Calculated properties

β-gallia, In substitutional on Ga next to a Fe substitutional on Ga (In$_{Ga}$–Fe$_{Ga}$), charge 0, spin 5/2, on the Ga site with 6 O at a mean 2.00 Å and the Ga site with 6 O at a mean 2.00 Å, about C1 symmetry, nucleus: O with 1 Ga at 1.82 Å, 1 Fe at 1.94 Å and 1 In at 2.10 Å, 1.94 Å from the atom with the most spin
functional: r2SCAN on HSE06 geometries
¹⁷O quadrupolar coupling constant C$_Q$: 3.66 MHz
Voronoi spin population of the atom: 0.160 electrons

α-cristobalite SiO$_2$(101) with 4.9 Q³ silanols/nm², C atom (bonded to 3 H and C; one of 2 alike) of intact adsorbed GaMe2(OiPr), coverage 0.61 × 10¹⁴ cm⁻²
functional: PBEsol ΔSCF on r2SCAN+rVV10 geometries
remark: its lab check passed, but had no case like this
C 1s binding energy (referenced to the vacuum level of the adsorbate-free surface, calibrated to one measured line): 290.08 eV

additional lithium atom in the amorphous GeSe matrix, q = +1, mean over supercells
functional: HSE06 on r2SCAN geometries
remark: not checked against measurements; a learned potential made the glass
migration barrier over 10 Å from the lowest-energy site: 0.58 eV

interstitial O near the interface of amorphous HfO2 on amorphous In2O3, 0.3 Å into the amorphous HfO2 from interface 2, bonded to 1 Hf + 2 O at charge +2, bonded to 3 Hf at charge -2
functional: hybrid DFT (HSE06)
remark: one site in one model; a metastable level; includes a wider rearrangement of the stack; not converged with the cell's size; its depth differs with its charge; this method missed its lab check
thermodynamic transition level ε(-1/-2) relative to the valence band maximum of amorphous In$_2$O$_3$: 1.45 eV
thermodynamic transition level (-1/-2), energy below the conduction band minimum of amorphous In$_2$O$_3$: 0.59 eV
thermodynamic transition level ε(-1/-2) relative to the valence band maximum of amorphous HfO$_2$: 1.45 eV
thermodynamic transition level (-1/-2), energy below the conduction band minimum of amorphous HfO$_2$: 4.10 eV

In-Zn-O in the amorphous phase (In:Zn at. ratio 2:1), O atom (bonded to 1 In and 3 Zn; 2.56 Å from the defect) at interstitial H (charge -1; as H on metal; nearest metals Zn at 2.0 Å, In at 2.0 Å, Zn at 2.0 Å, Zn at 2.3 Å and Zn at 3.1 Å)
functional: DFT (r2SCAN)
remark: not checked against measurements; a learned potential made the glass; it may ionize in a larger cell; usually not the lowest form at this charge; without the cell's charged background, about 0.2 eV higher per unit of positive charge; with the core hole its sign may differ
initial-state contribution to the O 1s binding energy shift from the average over O atoms in the defect-free film: -0.18 eV
O 1s binding energy shift without final-state effects, relative to the same atom in the absence of the defect: -0.09 eV

the gas-phase ion-pair formation e⁻ + Zr(NMe2)3(SMe) → Zr(NMe2)3⁺ + SMe⁻ + e⁻
functional: ωB97M-V//ωB97X-D3(BJ)
remark: not checked against measurements
minimum energy thermochemically required for the reaction at 0 K: 7.22 eV

O vacancy with added S near the amorphous Al$_2$O$_3$/amorphous InGaZnO$_4$ interface, within non-crystalline Al$_2$O$_3$, 0.6 Å from interface no. 1
functional: HISS
remark: one site in one model; shallow levels aren't counted; the passivant doesn't stay bonded at the defect; includes a wider rearrangement of the stack; a more oxidized form may be more stable; its depth differs with its charge
stable charge state at the VBM of amorphous InGaZnO$_4$: 6 e

a-InGaZnO$_4$ (low density, 5.24 g/cc), O atom (neighbours Ga at 1.83 Å (which has 5 O), Zn at 1.92 Å (4 O), In at 2.08 Å (3 O); 4.94 Å from the defect) at an O vacancy holding one H (charge 0; as H on metal; the missing O was bonded to 2 Ga and 1 Zn; nearest metals Zn at 1.8 Å, Ga at 2.0 Å, Ga at 2.8 Å, Ga at 3.7 Å and Ga at 4.0 Å)
functional: HSE06 on r2SCAN geometries
remark: a learned potential made the glass; this form is never the stable one in HSE06
s-channel spin population in the atom's projector augmented-wave sphere: 0.009 electrons
n$_p$↑ − n$_p$↓ within the atomic PAW sphere: 0.064 electrons

Sb substituting for Si near the interface of SiO$_2$ on Si$_3$N$_4$, 1.3 Å into the amorphous SiO2 from interface 2, at a site bonded to 1 N + 3 O, Fermi level at the VBM of amorphous Si3N4, against rhombohedral Sb and Si
functional: hybrid DFT (HSE06)
remark: one site in one model; not checked against measurements
defect formation energy in charge state +1: 5.13 eV
defect formation energy in charge state 0: 5.42 eV
defect formation energy in charge state -1: 6.48 eV

amorphous In-Ga oxide (In:Ga = 1:1), In atom (bonded to 4 O; to 5 O without the defect; 2.69 Å from the defect) at an O vacancy holding two H (charge +2; as one H on metal and a hydroxyl; the missing O was bonded to 3 In and 1 Ga; nearest metals In at 2.0 Å, In at 2.2 Å, Ga at 2.4 Å, In at 2.8 Å and In at 3.8 Å)
functional: LAK on r2SCAN geometries
remark: such values missed their lab check, which had only other elements; a learned potential made the glass
indium-115 quadrupolar coupling C_Q: 311 MHz

the reaction SiH3OC(CH3)(CHC(CH3)(O))* → acac* + SiH3* on Pt(111), acac: acetylacetonate
functional: harmonic transition-state theory on r2SCAN+rVV10//rev-vdW-DF2
remark: the same calculation in rev-vdW-DF2 missed its lab check on barriers; the path may rise further; it probably has a faster way to split; only an estimate, as no saddle converged; further bonds break past the saddle
log10 of the site-normalized backward rate constant in s⁻¹ at unit coverages, 300 °C: 7.5
log10 of the reactive sticking coefficient at 300 °C: 0.0

bare Rh(111) surface, band of the Al-Cl stretch of Cl bonded to Al and Rh (one mode per cell) at the reacting site after the step AlCl3 → AlCl2* + Cl*, simulation cell of 1.0 nm²
functional: rev-vdW-DF2
remark: such values missed their lab check in r2SCAN+rVV10; the product may have lower forms
harm. freq.: 361 1/cm